Task: estimate the r2SCAN+rVV10 result for BiInTe (Pnma).
Answer: mean electron mass 0.28 electron masses